Calculated properties

## boron arsenide [F-43m, #216], in biaxial tension in (111), equal strains in the plane, free along its normal
PBEsol results
average in-plane true stress at 24% biaxial strain: 27.2 GPa

## Si on C's site near the interface of nitrided SiO2 on the polar faces of 4H-SiC, 0.7 Å into the 4H-SiC from interface 1, the Si face, (0001), of 4H-SiC against nitrided SiO2, at a site bonded to 4 Si
HSE06 results
remark: one site in one model; one charge is only metastable; includes a wider rearrangement of the stack; its rebonding leaves an atom further out short of a bond; not converged with the cell's size; this method missed its lab check
(+4/+2) charge transition level above the VBM of 4H-SiC: -0.12 eV
+4/+2 defect level measured down from the conduction-band bottom of 4H-SiC: 3.25 eV
thermodynamic transition level ε(+4/+2) relative to the valence band maximum of amorphous SiO2: 2.44 eV
(+4/+2) charge transition level below the CBM of amorphous SiO2: 5.04 eV

## gas-phase abstraction Ir(acac)3 + CH3 → Ir(CH3C(O)CHC(CH2)O)(acac)2 + CH4, acac: acetylacetonate
transition-state theory with Eckart tunneling on ωB97M-V//ωB97X-D3(BJ) results
remark: not checked against measurements
high-pressure-limit log₁₀(reaction efficiency per collision) at 100 °C: -8.6
high-pressure-limit log₁₀(reaction efficiency per collision) at 200 °C: -7.7
high-pressure-limit log₁₀(reaction efficiency per collision) at 300 °C: -7.1
high-pressure-limit log₁₀(reaction efficiency per collision) at 400 °C: -6.6

## bare Ni(111), ordered monolayer of the carboxylic acid C3H6O2 (R-COOH → RCOO* + ½ H2, R = ethyl), 3.85 molecules per nm², 1 per cell
r2SCAN+rVV10 on rev-vdW-DF2 geometries results
remark: this kind of calculation missed its lab check; such changes were mostly too negative
work function shift ΔΦ on coating: -1.30 eV

## clean Cu2O(111) slab, Ga atom (in C2H6Ga; bonded to 2 C, and to 2 O of the surface) of reacted GaMe3 (split into C2H6Ga (on O) and CH3O (with O from the slab, with no bond to the surface)), coverage 0.81 per nm²
HSE06 ΔSCF on r2SCAN+rVV10 geometries results
remark: its lab check passed, but had no case like this; another termination may be more stable; the surface is metastable, as it has a lower form; includes a rearrangement of the slab; its calibration, in a metal, may not carry over; other products may be lower
E_B(Ga 2p3/2) (adsorbate-free surface E_vac = 0, calibrated to one experimental line): 1122.02 eV

## bare Cu(100), Co atom (in C6H5CoO; bonded to 6 C, and to 4 Cu of the surface) of the adsorbed product of the step CoCp(CO)2 → Co(C5H5)(CO)* + CO*, coverage 0.99 per nm²
PBEsol ΔSCF on r2SCAN+rVV10 geometries results
remark: not checked against measurements; the product may have lower forms; less sure for a transition metal in a compound
core-level Co 2p3/2 binding-energy shift (relative to Co bonded to 7 C in gaseous CoCp(CO)2, after adding the adsorbate-free surface's work function): -3.00 eV

## P42/nmc tetragonal HfO2 containing 12.5% titanium on the metal sites, clamped to the polar phase's (111) plane at -2% biaxial strain, in its own lowest orientation, one quasi-random Hf28Ti4O64 cell
r2SCAN results
remark: not checked against measurements; the tetragonal cell is distorted, and is tetragonal only on average
shortest axis of the pseudocubic unit cell: 5.035 Å
length of the middle pseudocubic axis: 5.042 Å
longest pseudocubic lattice parameter: 5.231 Å

## gas-phase ion-pair formation e⁻ + SiCl3(OSiMe3) → SiCl3⁻ + OSiMe3⁺ (rearranged) + e⁻
CCSD(T)//ωB97X-D3(BJ) results
remark: not checked against measurements
minimum energy thermochemically required for the reaction at 0 K: 9.10 eV

## bare CoSi2(111), ending in a Si-Co-Si trilayer, surface Co atom (bonded to 7 Si, and to Sn of the adsorbate; 0.5 Å below the adsorbate-free surface's top heavy atom) beside reacted SnCl4 (split into Cl2Sn (on Co and Si) and 2 × Cl (on Co and Si)), coverage 0.91 per nm²
r2SCAN on r2SCAN+rVV10 geometries results
remark: other products may be lower
initial-state Bader charge of Co (no core hole): -1.12 e
Bader charge of Co with the core hole (hole charge included): -0.84 e

## (Ca, W)-codoped t-ZrO2 (P42/nmc) with dopants on 6.25% and 6.25% of cation sites, respectively, stress-free, one quasi-random Zr28Ca2W2O64 cell
HSE06 on r2SCAN+rVV10 geometries results
remark: the same calculation in r2SCAN+rVV10 missed its lab check
energy relative to the polar orthorhombic Pca2_1 phase: -8.9 meV per formula unit

## interstitial H near the β-Ga2O3(-201)/a-Al2O3 interface, 4.2 Å into the amorphous Al2O3 from interface 2, bonded to 1 O at charge +1, bonded to 2 Al at charge -1
TASK results
remark: one site in one model; one charge is only metastable; the same calculation in HSE06 missed its lab check
charge transition level (CTL) +1/0 with the β-Ga2O3 VBM set to zero: 6.03 eV

## Ru(acac)2(CO)2 adsorbed on Ru(10-15) precovered with 5.9 NH per nm², 1.69 nm² cell, acac: acetylacetonate
rev-vdW-DF2 results
remark: the search may have missed a lower arrangement of the layer
net Bader charge of the adsorbate: -1.08 e
ΔΦ (after minus before adsorption): -0.11 eV
upper end of the adsorbate's harmonic vibrational spectrum: 3095 cm-1

## HfO2, recoiling Hf atom, monoclinic baddeleyite structure, axes a < b < c, β = 99°, bonded to 7 O, 192-atom cell at 0 K, kicked along [-1 -0.09 0.02], 47° from pointing at a bonded neighbour, on a line that passes 0.8 Å from the O atom 3.5 Å ahead, one trajectory after a recoil of 51.4 eV
r2SCAN molecular dynamics results
recoil atom kinetic energy after 8.85 fs: 46.84 eV
recoil atom kinetic energy after 13.48 fs: 42.48 eV
recoil atom kinetic energy after 18.3 fs: 39.00 eV
recoil atom kinetic energy after 28.62 fs: 30.55 eV
recoil atom kinetic energy after 40.91 fs: 21.18 eV
recoil atom kinetic energy after 62.33 fs: 8.91 eV

## bare anatase TiO2(001), etch step *TiBr3 + HBr(g) → *TiBr3-Br + H (on 1 O), where Br is shared with Ti (HBr splitting its H-Br bond; once the site has reacted with 3 HBr), 1.28 nm² cell
ωB97M-V//r2SCAN+rVV10 results
remark: not checked against measurements; a higher saddle may lie on the way; the product isn't quite the equation's; the saddle covers only a later part of the step; the saddle covers only part of the step; the surface is metastable, as it has a lower form
energy barrier of the back reaction from an intermediate: 1.14 eV

## amorphous-phase Ga2O3, O atom (bonded to 3 Ga; 2.79 Å from the defect) at an O vacancy (charge +2; the missing O was bonded to 3 Ga; nearest metals Ga at 1.8 Å, Ga at 2.5 Å, Ga at 2.5 Å, Ga at 2.5 Å and Ga at 3.1 Å)
r2SCAN results
remark: not checked against measurements; a learned potential made the glass; includes a lasting rearrangement of the glass; without the cell's charged background, about 0.2 eV higher per unit of positive charge; with the core hole its sign may differ
ΔE_B(O 1s, initial state) with respect to the pristine-film O average: 0.49 eV
initial-state ΔBE(O 1s) vs. the same atom without the defect: 0.35 eV

## In-Zn-O in the amorphous phase (In:Zn at. ratio 5:1), O atom (bonded to 3 In and 1 Zn; 3.84 Å from the defect) at an O vacancy holding one H (charge -1; as H on metal; the missing O was bonded to 4 In; nearest metals In at 1.9 Å, In at 2.0 Å, In at 2.3 Å, In at 2.9 Å and Zn at 3.7 Å)
HSE06 on r2SCAN geometries results
remark: such values missed their lab check; a learned potential made the glass; it may ionize in a larger cell; metals trap two of the electrons, and in HSE06 such forms are almost never as stable as charge +1
nuclear quadrupole coupling constant C_Q of ¹⁷O: -1.60 MHz

## amorphous multicomponent oxide with In, Ga and Zn cations in a mole ratio of 2:3:1, Ga atom (bonded to 4 O; 3.90 Å from the defect) at interstitial H (charge -1; as a hydroxyl; nearest metals In at 2.6 Å, Ga at 2.8 Å, In at 2.9 Å, Ga at 3.0 Å and In at 3.1 Å)
r2SCAN results
remark: not checked against measurements; a learned potential made the glass; metals trap two of the electrons, and in HSE06 such forms are almost never as stable as charge +1; includes a lasting rearrangement of the glass; without the cell's charged background, about 0.2 eV higher per unit of positive charge; with the core hole its sign may differ
ΔE_B(Ga 1s, initial state) with respect to the pristine-film Ga average: 0.12 eV
initial-state ΔBE(Ga 1s) vs. the same atom without the defect: 0.09 eV

## an O vacancy holding one H in amorphous In-Sn-Zn oxide (In:Sn:Zn = 1:1:1), charge 0, with H bonded to Sn at 1.73 Å, and 2.56 Å from the nearest O
r2SCAN results
remark: a learned potential made the glass
Bader charge on H: -0.39 e

## RuAl [Pm-3m], randomly placed Al vacancies, 2.8 per 100 lattice sites, or 6% of the Al sites, begun with parallel moments, atoms at rest, averaged over directions, two spin channels in parallel
LDA + Kubo-Greenwood on PBEsol geometries results
remark: spin mixing could raise it; relaxed without spin
residual resistivity ρ_0: 16.6 μΩ·cm
ρ_res/c (c = defect concentration): 5.9 μΩ cm per % of sites

## a-InGaZnO4 surface at a coverage of 6.9 OH/nm², band of the O-H stretch of hydrogen-bonded OH bonded to Ga and In (one mode per cell) at the reacting site after the step O-H* + AlMe3 → O-AlMe2* + CH4, 1.2 nm² cell
PBEsol results
remark: not checked against measurements; one small patch, and a learned potential made the glass; the product may have lower forms
IR intensity per cell with the field normal to the surface: 20 km/mol

## AlN(10-10), with one OH on each top Al and one H on each top N, N atom (bonded to 2 C and Hf; one of 4 alike) of intact adsorbed Hf(NMe2)4, coverage 1.08 per nm²
HSE06 ΔSCF on r2SCAN+rVV10 geometries results
remark: its lab check passed, but had no case like this; the surface is metastable, as it has a lower form; at best metastable, as a reacted form is lower
E_B(N 1s) (adsorbate-free surface E_vac = 0, calibrated to one experimental line): 401.93 eV
E_B(N 1s) − E_B(substrate N 1s): 0.04 eV

## 180° domain wall on (110) in polar orthorhombic (Pca21) ZrO2, a twin that exchanges a and b, by the operation (b,a,-c)
r2SCAN results
remark: not checked against measurements
DW energy: 473.4 mJ/m²
barrier for the whole wall to move one step, with oxygen staying in its cation tetrahedron: 48.0 mJ/m²
polarization change across the domain wall, O staying in its cation tetrahedron: 103.1 μC/cm²

## (101)-oriented alpha-cristobalite SiO2 with a silanol number of 4.9 OH/nm2 (all single silanols), reaction O-Sn(iPr)(NMe2)2* + NH3 → O-Sn(iPr)(NH2)(NMe2)* + HNMe2 (co-reactant's ligand exchange; following O-H* + Sn(iPr)(NMe2)3 → O-Sn(iPr)(NMe2)2* + HNMe2; the grafted Sn is bonded to one O of the surface), 1.63 nm² cell
r2SCAN+rVV10 results
remark: not checked against measurements
energy of adsorption of the unreacted species (exothermic taken as negative): -0.67 eV
reaction energy after byproduct desorption, relative to the separated reactants: 0.21 eV
energy of the separated products relative to the separated reactants for the best site identified: -0.08 eV
energy of reaction with all products still adsorbed, relative to the isolated reactants: -0.31 eV
energy change on desorption of the product molecule (adsorbed → gas): 0.52 eV

## third intermediate in the aqueous cleavage of the Si-Si bond of Si(SiH3)(OH)2-SiH3 (a cluster model of silicon) by HF2⁻, 4 further explicit waters, etchant at 1 mol/L, associative path; at this point: with the bond broken and a new group on the center
B3LYP-D4/C-PCM results
length of the Si–Si bond to the leaving group: 4.028 Å
silicon–fluorine distance in the new bond: 1.628 Å
angle between the newly formed bond and the leaving-group bond: 148 deg

## the aqueous conversion of [Mn(SO4)2(H2O)4]²⁻ (octahedral, sextet, ligand bound by 2 sulfuryl O) to [Mn(SO4)2(H2O)3]²⁻ (octahedral, sextet, ligand bound by 3 sulfuryl O), balanced by liquid water; ligand, in any protonation state: sulfate
r2SCAN-D4/SMD//B3LYP-D4 with no outer waters results
remark: not checked against measurements
standard Gibbs energy change (ΔG°, 25 °C): 7.9 kJ mol⁻¹

## SiH3Cl(ad) → SiH3(ad) + Cl(ad) on RuSi(110) (CsCl prototype, Ru/Si-terminated) with TMM precoverage 2.1 nm⁻², 0.97 nm² cell, tmm: trimethylenemethane
harmonic transition-state theory on rev-vdW-DF2 results
remark: this method missed its lab check on clean surfaces' barriers; it may split as it lands; the barrier may be too high, as the path starts above the reactants' lowest state; the path may rise further; only an estimate, as no saddle converged
log10(k_1/s⁻¹), forward step, T = 200 °C: 5.4
log10(k_1/s⁻¹), forward step, T = 300 °C: 6.7
log10(k_1/s⁻¹), forward step, T = 400 °C: 7.6

## Ir3Ta(100) surface [Pm-3m, #221], L12 structure, 15.6 Å slab, relaxed in the 1×1 cell, cut between atomic planes 1.95 Å apart, with Ir and Ta outermost on one side and Ir on the other, on the side cut with Ir outermost, for the outermost Ir atom
r2SCAN results
out-of-plane displacement Δz from the bulk site (positive outward): -0.12 Å
in-plane displacement from the bulk position: 0.00 Å
partial charge from Bader analysis: -0.42 e
shortest Ir-Ta interatomic distance: 2.625 Å

## scission of surface-bound CH3OH into surface-bound CH3 and OH on Rh(111) predosed with O to 11.9 atoms/nm², 1.01 nm² cell
harmonic transition-state theory on RPBE//rev-vdW-DF2 results
log10(k_1/s⁻¹), forward step, T = 200 °C: -15.2
log10(k_1/s⁻¹), forward step, T = 300 °C: -10.2
log10(k_1/s⁻¹), forward step, T = 400 °C: -6.7
common logarithm of the rate constant of the back reaction in s⁻¹ per site, at 300 °C and unit coverages: -0.2
log10(s_r) at 300 °C, with s_r the reactive sticking coefficient without blocking by the layer: -26.6

## a Si vacancy near the interface of SiO2 on Si0.75Ge0.25(001) strained to Si, 3.5 Å into the Si0.75Ge0.25 from interface 1, at a site bonded to 1 Ge + 3 Si, Fermi level at the VBM of Si0.75Ge0.25, against Si
HSE06 results
remark: one site in one model; a nearby site is lower; a lower state of another sort isn't counted; includes a wider rearrangement of the stack; not checked against measurements
defect formation energy E_f for q = 0: 3.94 eV

## formation of MoO(NH)* and HCl* from MoO(HCl)(NH)* on the Mo/N-terminated (001) facet of β-phase Mo2N
RPBE//rev-vdW-DF2 results
remark: the program warned about an electronic state; no saddle was found on the path; the top lies below the separated reactants or products
top of the proposed energy profile, referenced to the adsorbed reactant: 0.00 eV

## amorphous multicomponent oxide with In, Ga and Zn cations in a mole ratio of 3:2:1, In atom (bonded to 6 O; 3.83 Å from the defect) at an O vacancy holding one H (charge +1; as H on metal; the missing O was bonded to 2 In and 1 Ga; nearest metals In at 1.9 Å, In at 2.1 Å, Ga at 2.7 Å, Ga at 3.1 Å and Ga at 3.4 Å)
HSE06 on r2SCAN geometries results
remark: such values missed their lab check, which had only other elements; a learned potential made the glass
quadrupole coupling constant C_Q of ¹¹⁵In: -139 MHz

## In-Ga-O in the amorphous phase (In:Ga at. ratio 1:5), Ga atom (bonded to 4 O; 2.72 Å from the defect) at interstitial H (charge -1; as H on metal; nearest metals Ga at 1.5 Å, Ga at 2.7 Å, Ga at 2.8 Å, Ga at 2.9 Å and Ga at 3.1 Å)
HSE06 on r2SCAN geometries results
remark: such values missed their lab check; a learned potential made the glass; usually not the lowest form at this charge; the sign means little, as η is near 1
C_Q(⁷¹Ga): -17.7 MHz